Calculations on orthorhombic barium bromide (100) deposited on tetragonal InGaAs2(112) [zincblende (110)] with r2SCAN+rVV10 yield a work of separation of 0.38 J m-2, a minimum distance across the interface d_min of 2.54 Å and an interface dipole barrier of 0.14 eV.
With r²SCAN, we obtain for Ti4P3 on Ge(110) an interfacial energy of 1.18 J m-2.
With r²SCAN, we obtain for a film of pentatantalum trisilicide on CdZnTe2(001) an interfacial energy of 1.41 J m-2.
Calculations on amorphous SiO2/largely crystalline HfO2 with a mixed oxide layer of 75% W and 25% Pb with r²SCAN (remark: a learned potential made the glass) yield a Vth shift of -0.523 V, an additional thickness of 4.078 Å and an energy per cation with respect to the bulk crystalline oxide of -0.149 eV.
With r2SCAN+rVV10 with HSE06 band edges, we obtain for the yttrium(0001)–silicon carbide (110) (zinc blende structure) interface an electron injection barrier of 0.75 eV.
Calculations on rhombohedral strontium nitride bromide (0001) deposited on orthorhombic indium vanadate (010) with r2SCAN+rVV10 yield a work of separation of 1.05 J m-2, a minimum distance across the interface d_min of 2.50 Å and an interface dipole barrier of -0.78 eV.
Calculations on cubic gallium antimonide (110) on a tetragonal silver aluminum telluride (110) substrate with r2SCAN+rVV10 with HSE06 band edges (remark: not checked against measurements) yield a VBO (GaSb relative to AgAlTe2) of 0.87 eV and a CBO (GaSb relative to AgAlTe2) of -0.48 eV.
Calculations on the thallium(0001)–hafnium oxide (−111) (baddeleyite structure) interface with r2SCAN+rVV10 with HSE06 band edges yield an electron injection barrier of 1.47 eV.
With r²SCAN, we obtain for a film of LaZn on 3C-SiC(110) an interfacial energy of 1.51 J m-2.
With r2SCAN+rVV10, we obtain for trigonal Sb2Te(0001) deposited on cubic silicon(111) a minimum distance across the interface d_min of 2.63 Å.
Calculations on monoclinic tantalum triselenide (001) deposited on tetragonal NbPd3(101) with r2SCAN+rVV10 yield a work of separation of 2.27 J m-2, a minimum distance across the interface d_min of 2.50 Å and a work function of TaSe3 minus that of NbPd3 of 2.02 eV.
With r²SCAN, we obtain for ScCo on ZnS(001) an interfacial energy of -0.32 J m-2.